* trigonal CuLiClBr [P3m1]: PBEsol G$_H$ 9.07 GPa, E$_{VRH}$ 25.17 GPa, elastic stiffness coefficient c$_{11}$ 54.16 GPa, elastic stiffness coefficient c$_{12}$ 33.86 GPa, elastic stiffness coefficient c$_{13}$ 25.91 GPa
* orthorhombic ordered Ge$_{0.25}$Si$_{0.75}$O$_2$ [Cmmm]: PBEsol a-axis lattice constant 5.991 angstrom, length of lattice vector b 6.037 angstrom, c-axis length 5.468 angstrom
* rhombohedral InTl(10-10) surface [R-3m], 4.0 Å thick film: PBE average nearest-neighbor distance 3.129 angstrom, film thickness measured between the outermost atomic centers 3.717 angstrom, closest atom–atom distance 3.086 angstrom
* trigonal Al$_2$Ga$_4$As$_5$Sb [P3m1], neutral As vacancy (site 1 of 5), vs. pure elements, 36 atoms/cell: LDA (remark: doubtful: it includes the strain energy of another functional's geometry) formation energy E$_f$ 3.63 eV
* antifluorite Li2S [Fm-3m], (110) surface, 6.0 Å film: HSE06@PBE ionization potential 6.06 eV
* cubic CaH$_2$ (calcium hydride) [Fm-3m]: HSE06 calculated band gap 1.02 eV
* rhombohedral YAlO$_3$ (yttrium orthoaluminate) [R-3c], (11-20) surface, 8.0 Å thick film: r²SCAN CBM depth below vacuum 2.07 eV
* trigonal Sn$_2$CuAu(10-10) surface [P-3m1], 3.7 Å thick film: PBEsol workfunction 4.39 eV
* Ge9Sn2C [Cm]: LAK (remark: doubtful: it includes the strain energy of another functional's geometry) formation energy referenced to the P3m1 phases of Ge$_3$Sn and Ge$_3$C 1.785 meV/atom
* Hf3MoN4 [Pmn21]: rVV10 density of states within about 0.4 eV of the Fermi energy 0.385 states/eV per atom
* WCo2 [Fd-3m]: PBEsol cell volume per atom 11.6 Å³/atom
* TaW5Mo2 [Pm], neutral W vacancy (next to 1 Mo, 1 Ta and 6 W), 32-atom cell, from the pure elements: PBE (remark: doubtful: it includes the strain energy of another functional's geometry) formation energy E$_f$ 3.73 eV
* trigonal SnHf$_3$Se$_8$ [P-3m1], atomically thin sheet, 1-layer-thick film: LDA cleaving energy 0.29 J/m²
* monoclinic Sn$_3$GeSi$_2$N$_8$ [Pm]: MACE-MPA-0+D3(BJ) (machine-learned potential) cell volume per atom 13.7 Å³/atom
* In [Im-3m], (110) surface, 10.8 Å film: RPBE (remark: doubtful: it includes the strain energy of another functional's geometry) E$_{surf}$ 0.20 J/m² [measured: In (I4/mmm): mean surface energy 0.674 J/m² (high temperature, near melting point)]
* cubic OsCa$_2$H$_6$(111) surface [Fm-3m], 12.4 Å thick film: PBEsol calculated band gap 2.69 eV